| compound | space group | case | method | calculated maximum gap around the Fermi energy [eV] | calculated E_LUMO − E_HOMO [eV] |
|---|---|---|---|---|---|
| Pb4SnSe2Te3 | Cm, #8 | neutral vacancy on the Te sublattice (next to 5 Pb and 1 Sn), 30-atom simulation cell | hybrid DFT (HSE06) | 0.632 | 0.632 |
| ordered Mg0.25Cd0.75Se | P3m1, #156 | S substitutional on Se (site 1 of 4), substitution level 1/16 | DD-r2SCANH | 2.428 | 2.428 |